First-principles data

orthorhombic HfCoSi (Pnma, orthorhombic) was studied in r2SCAN, where its lattice constant a equals 6.364 Å, its lattice constant b equals 3.811 Å and its lattice constant c equals 7.033 Å. Within r2SCAN+D3(BJ), monoclinic ZrPt$_4$S$_5$Se$_5$ (Cm, monoclinic) is found to have a lattice constant a of 30.83 Å, a lattice constant b of 3.647 Å, a lattice constant c of 5.630 Å and a β of the conventional cell of 91.26 °.